Computed values

single interstitial Be atom in a-Ta₃₉Al₁₄N₄₇, largest-void insertion with ionic relaxation, mean of the per-site values by r2SCAN (remark: a learned potential made the glass) -> magnetic moment of Be at rest (not at a saddle point) 0 μB, separation of the beryllium atom from its closest neighbor in the relaxed state 1.65 Å
Ta-site Be in amorphous Ta₄N₅, mean across local environments, one per site by r2SCAN (remark: a learned potential made the glass) -> m_Be 0 μB, d_min(Be–X), X = any neighbouring atom 1.66 Å
single interstitial Be atom in a-Mo₂C, largest-void insertion with ionic relaxation, mean of the per-site values by r2SCAN (remark: a learned potential made the glass) -> μ(Be) at the saddle point, lowest-barrier hop 0 μB, Be nearest-neighbor distance in the transition state of the easiest hop 1.84 Å
Ni-site Be in amorphous Ni₅₀Ta₅₀, mean across local environments, one per site by r2SCAN (remark: a learned potential made the glass) -> m_Be 0 μB, d_min(Be–X), X = any neighbouring atom 2.23 Å
Ti₂AlN (P6₃/mmc, hexagonal), Beᵢ migration by r2SCAN -> m_Be, lowest-energy state 0 μB, relaxation volume in the lowest-energy state 4.1 Å³, shortest Be–Al interatomic distance in the most stable configuration 2.15 Å, shortest Be–Ti interatomic distance in the most stable configuration 2.73 Å